First-principles data

Within r²SCAN + transition-state theory with r²SCAN vibrations, the Si adatom on Si-terminated MnP-type IrSi(011) (ideal cut, lowest-energy termination) (remark: this method missed its lab check on pure metals' adatoms; the perfect crystal would probably distort at 0 K; the crystal distorts easily, so it may depend on the cell; may not be converged with the cell's size) is found to have a log10 of the surface mass-transport diffusivity δD (cm³/s) at 100 °C along [100], stoichiometric crystal of -40.7, a log10 of the surface mass-transport diffusivity δD (cm³/s) at 300 °C along [100], stoichiometric crystal of -29.9 and a log10 of the surface mass-transport diffusivity δD (cm³/s) at 400 °C along [100], stoichiometric crystal of -26.9.